rev-vdW-DF2 gives HI on the Al/Co-terminated (110) surface of CoAl at an initial I coverage of 3.3 atoms nm⁻² (0.91 nm² of surface per periodic cell) a shortest I–Co bond length between adsorbate and surface of 2.54 Å and an I–H bond distance in the adsorbate of 1.69 Å.